hafnium tin carbide (Hf3SnC) (No. 221) | PBEsol | atomic volume: 17.9 Å³ per atom
intermetallic BaInSn (No. 156) | r²SCAN | atomic volume: 35.6 Å³ per atom
cadmium chloride (Cd2Cl3) (No. 12) | r2SCAN+rVV10 | atomic volume: 26.1 Å³ per atom
NaOsO3 (Cmcm), no spin | r²SCAN | atomic volume: 10.7 Å³ per atom